Formula, Space group, Case, Functional, Result
germanium diselenide (GeSe2), I-42d, "(110) surface, 12.8 Å slab", HSE06, electron affinity 4.42 eV
orthorhombic nickel germanide, Pnma, "(001) surface, 8.6 Å slab", revPBE, work function 4.35 eV